Simulation summary

| compound | symmetry | system | functional | remark | volume occupied by a single inserted Cu atom [Å³] | ΔM_tot of the cell on adding one Cu atom [μ_B] |
|---|---|---|---|---|---|---|
| ordered Hg0.25Zn0.75O | Pmn2_1, No. 31 | Cu interstitial defect | r2SCAN meta-GGA | - | 14.0 | 0.00 |
| Zn3N2 | Ia-3 | interstitial Cu | r2SCAN meta-GGA | - | 15.2 | 0.00 |
| orthorhombic perovskite GdGaO3 | - | Cu interstitial defect | r2SCAN meta-GGA | - | 24.4 | 1 |
| Hg4BeSe5 | I-4, No. 82 | Cu interstitial defect | r²SCAN+rVV10 | - | 19.6 | 0.00 |
| NiRuS4 | P21/c | interstitial Cu | r2SCAN meta-GGA | - | 16.3 | 2.99 |
| Th4Pd15Zn | P4/mmm, No. 123 | Cu interstitial defect | r2SCAN meta-GGA | - | 17.9 | 0.00 |
| BaDyFe4O7 | P1, No. 1 | Cu interstitial defect | r²SCAN+U | 4f moments left out | 17.0 | -1 |
| wurtzite-derived MnGeN2 | - | Cu interstitial defect | r2SCAN meta-GGA | - | 14.5 | 1 |
| ZnBeGe2N4 | I-4, No. 82 | Cu interstitial defect | r2SCAN meta-GGA | - | 17.6 | 1 |
| Ba4(CN2)N2 | Pnma, No. 62 | Cu interstitial defect | r2SCAN meta-GGA | - | 11.2 | 0.00 |
| ScIrO4 | P2_1/c, No. 14 | Cu interstitial defect | r2SCAN meta-GGA | - | 8.9 | 1.11 |
| ScAl3N4 | Cm | interstitial Cu | r2SCAN meta-GGA | - | 16.6 | 1 |
| perovskite YRuO3 | - | Cu interstitial defect | r2SCAN meta-GGA | - | 9.4 | 1 |
| beta-NaFeO2-type MgSnN2 | - | Cu interstitial defect | r2SCAN meta-GGA | - | 19.1 | 0.00 |
| ordered InAs0.75P0.25 | P-43m, No. 215 | Cu interstitial defect | r²SCAN+rVV10 | - | 14.1 | 0.00 |